First-principles data

zinc molybdenum oxide in C2/m, no. 12 by r2SCAN meta-GGA → shear modulus μ 35 GPa, elastic modulus (E) 97 GPa
TiSnWO6 in P21/c, no. 14 by r2SCAN meta-GGA → bulk modulus B 122 GPa
AgB3O5 in Pna21 by r2SCAN meta-GGA → bulk modulus B 56 GPa
ThSn4 in P4/mmm by r2SCAN meta-GGA → volume per atom 28 Å^3/atom
NaGeSi2As3 in P63 by r²SCAN, for one domain at 0 K → abs(d33) 13.5 pC/N
MgAl2GeAs4 in Pmn21, no. 31 by HSE06 hybrid DFT → calculated Eg^dir 2.07 eV, calculated Eg^SOC 1.60 eV
Tl2ICl in I-4m2 by r²SCAN+rVV10 → net magnetic moment μ 0.0 μB/atom
Gd2CoIrB4 in P21/m, no. 11 by r²SCAN+rVV10 → E_form -0.6 eV atom⁻¹
Au4SiSe4 in I-42m, no. 121, temperature: 300 by r²SCAN+rVV10 → κL along the highest-κ direction at 300 K (r2SCAN, BTE) 1.51 W m-1 K-1, isotropic average of the lattice thermal conductivity tensor at 300 K without isotopic disorder (phonon Boltzmann equation, r2SCAN meta-GGA) 1.27 W m-1 K-1, τ_4ph⁻¹/τ_tot⁻¹ for heat-carrying modes (r2SCAN-BTE, T = 300 K) 24.6 %, phonon mean free path at 50% cumulative lattice thermal conductivity at 300 K (BTE, r2SCAN) 26.7 nm, κL along a at 300 K (BTE, r2SCAN) 1.51 W m-1 K-1, κ_lat,b (300 K, BTE, r2SCAN) 1.51 W m-1 K-1
magnesium orthovanadate in R-3m, no. 166 by HSE06 hybrid DFT → net magnetic moment μ 0.0 μB/atom
Ta2Nb4PtAl in Pmmm, no. 47 by r²SCAN, harmonic → min ω_opt(Γ) (r2SCAN, < 0 if imaginary) 50 cm^-1, r2SCAN maximum zone-center phonon frequency without the nonanalytic correction 307 cm^-1, lowest cell-doubling phonon frequency (r2SCAN, negative if imaginary) -63 cm^-1, softest unstable phonon frequency calculated with the r2SCAN functional (negative, or 0 if there is none) -63 cm^-1, maximum phonon frequency (r2SCAN) 310 cm^-1
Be2B2O5 in C2, no. 5 by r2SCAN meta-GGA → bulk modulus B 223 GPa
ScCo2Si2 in I4/mmm, no. 139 by phonons alone in r²SCAN, at 300 K → electron MFP at 300 K from r²SCAN 11.1 nm
LuScAl2O6 in Pmc21, no. 26 by r²SCANh → volume per atom 10 Å^3/atom
Hf2TiNb3O9N3 in P21, (001) surface by r2SCAN meta-GGA → surface energy σ 1.4 J/m^2
Mg2Ni3O6 in C2, no. 5 by r²SCAN+U → E_form -1.7 eV atom⁻¹
CaBeO2 in P3121, temperature: 300 by HSE06 hybrid DFT → κL along the highest-κL direction (BTE, HSE06, 300 K) 10.15 W m-1 K-1, isotopically pure mean κL at 300 K (HSE06, BTE) 9.14 W m-1 K-1, four-phonon scattering fraction for heat-carrying phonons at 300 K (BTE, HSE06) 4.2 %, mean free path above which phonons carry half of the heat at 300 K (Boltzmann transport, HSE06) 45.0 nm, 300 K lattice thermal conductivity (LTC) along a from the Peierls–Boltzmann equation using HSE06 8.53 W m-1 K-1, BTE-calculated LTC along the b axis at 300 K using HSE06 8.53 W m-1 K-1
ScGaTeO6 in P42nm, no. 102 by HSE06 hybrid DFT → calculated Eg 3.8 eV
SbAsO4 in P21/m, no. 11 by the Bethe-Salpeter equation (on r²SCAN's bands) → BSE-calculated electron–hole binding energy of the lowest-lying spin-singlet exciton 0.682 eV, energy offset ΔE of the lowest optically bright exciton from the lowest singlet state 0.000 meV, splitting between the lowest singlet and the first non-dark singlet 0.000 meV, first bright exciton's total oscillator strength 4.98 per nm³, polarization-maximized oscillator strength of the lowest bright excitonic transition 14.9 per nm³, singlet–triplet energy gap ΔEST 460.7 meV
platinum diiodide in R-3, no. 148 by r2SCAN meta-GGA → shear modulus μ 5 GPa, elastic modulus (E) 12 GPa
MgAg2Sn in Fm-3m, no. 225 by r2SCAN meta-GGA → E_form 0.0 eV atom⁻¹
Bi2Sn2Te2S3 in P-3m1, no. 164 by HSE06+D3 → volume per atom 27 Å^3/atom
AgHg2PO4 in Pbam, no. 55 by HSE06 hybrid DFT → calculated Eg^dir 2.35 eV, calculated Eg^SOC 2.37 eV
KAgTa2Si4O14 in P21, no. 4 by r2SCAN meta-GGA → volume per atom 14 Å^3/atom